Computed values

pristine W(110) after an uptake of 14.2 H atoms nm⁻², recoil ejection of WH from the surface, single trajectory, E_recoil = 11.74 eV, whole-group kick of WH (shared ligands counted) outward along the normal, 10 W-W + 2 W-H + 2 H-W anchoring bonds, W depth 1.10 Å below the highest atom, 0.85 nm² cell at 0 K, departing fragment = kicked atoms + attached ligands − anything broken off
functional: r2SCAN molecular dynamics
local magnetic moment of the ejected fragment (atomic spheres) at 16.19 fs: 0.00 μB
local magnetic moment of the ejected fragment (atomic spheres) at 31.59 fs: 1.43 μB
local magnetic moment of the ejected fragment (atomic spheres) at 48.69 fs: 2.16 μB
local magnetic moment of the ejected fragment (atomic spheres) at 70.22 fs: 2.71 μB
local magnetic moment of the ejected fragment (atomic spheres) at 94.42 fs: 3.54 μB
local magnetic moment of the ejected fragment (atomic spheres) at 125.22 fs: 4.02 μB

initially clean α-Al₂O₃(0001) after substitution of O by 2 F (7.3 nm⁻²), recoil ejection of AlF from the surface, centre-of-mass kick of 8.51 eV on AlF along the outward normal, anchored by 1 Al-O and 2 Al-F bonds, Al 0.88 Å under the highest atom, 1.37 nm² cell, 0 K, one trajectory, fragment defined as the kicked atoms plus attached ligands, excluding any that came off
functional: r2SCAN molecular dynamics
local magnetic moment of the ejected fragment (atomic spheres) at 8.84 fs: 0.00 μB
local magnetic moment of the ejected fragment (atomic spheres) at 19.64 fs: 0.00 μB
local magnetic moment of the ejected fragment (atomic spheres) at 33.35 fs: 0.00 μB
local magnetic moment of the ejected fragment (atomic spheres) at 54.24 fs: 0.00 μB
local magnetic moment of the ejected fragment (atomic spheres) at 77.17 fs: 0.00 μB
local magnetic moment of the ejected fragment (atomic spheres) at 112.55 fs: 0.00 μB

aminated monoclinic HfO2(001), with 3.8 bridging NH2 and 3.8 bridging OH per nm², then modified (NH2 replaced by Cl: 0.9 per nm²), recoil ejection of HfCl from the surface, kick along the outward normal to the group HfCl as a whole, which has 5 Hf-O bonds to the surface and whose Hf lies 2.54 Å below the highest atom, 1.06 nm² cell at 0 K, one trajectory after a recoil of 17.14 eV, the departing fragment being the kicked atoms with any ligands that hung on them, less any that have broken away
functional: r2SCAN molecular dynamics
remark: may be off, as the trajectory didn't conserve energy well
local magnetic moment of the ejected fragment (atomic spheres) at 119.8 fs: 0.00 μB
local magnetic moment of the ejected fragment (atomic spheres) at 142.3 fs: 0.00 μB
local magnetic moment of the ejected fragment (atomic spheres) at 167.8 fs: 0.00 μB
local magnetic moment of the ejected fragment (atomic spheres) at 194.8 fs: 0.00 μB
local magnetic moment of the ejected fragment (atomic spheres) at 221.8 fs: 0.00 μB
local magnetic moment of the ejected fragment (atomic spheres) at 251.8 fs: 0.00 μB

HCl-modified a-InGaZnO₄ (7.7 HCl per nm² added to the bare surface), recoil ejection of GaCl from the surface, kick along the outward normal to the group GaCl as a whole with ligands that it shared with its neighbours, which has 3 Ga-O, 1 Ga-Cl and 1 Cl-Zn bonds to the surface and whose Ga lies 4.11 Å below the highest atom, 1.16 nm² cell at 0 K, one trajectory after a recoil of 12.54 eV, the departing fragment being the kicked atoms with any ligands that hung on them, less any that have broken away
functional: r2SCAN molecular dynamics
remark: may be off, as the trajectory didn't conserve energy well; a learned potential made the glass
local magnetic moment of the ejected fragment (atomic spheres) at 11.8 fs: 0.00 μB
local magnetic moment of the ejected fragment (atomic spheres) at 23.8 fs: 0.00 μB
local magnetic moment of the ejected fragment (atomic spheres) at 37.3 fs: 0.00 μB
local magnetic moment of the ejected fragment (atomic spheres) at 50.8 fs: 0.00 μB
local magnetic moment of the ejected fragment (atomic spheres) at 68.8 fs: 0.00 μB
local magnetic moment of the ejected fragment (atomic spheres) at 87.68 fs: 0.00 μB

pristine Al(111) after an uptake of 7.3 O atoms nm⁻², recoil ejection of AlO from the surface, single trajectory, E_recoil = 11.66 eV, whole-group kick of AlO (shared ligands counted) outward along the normal, 8 Al-Al + 1 Al-O + 2 O-Al anchoring bonds, Al depth 0.70 Å below the highest atom, 0.83 nm² cell at 0 K, departing fragment = kicked atoms + attached ligands − anything broken off
functional: r2SCAN molecular dynamics
local magnetic moment of the ejected fragment (atomic spheres) at 72.67 fs: 0.00 μB
local magnetic moment of the ejected fragment (atomic spheres) at 96.2 fs: 0.00 μB
local magnetic moment of the ejected fragment (atomic spheres) at 123.93 fs: 0.00 μB
local magnetic moment of the ejected fragment (atomic spheres) at 159.97 fs: 0.00 μB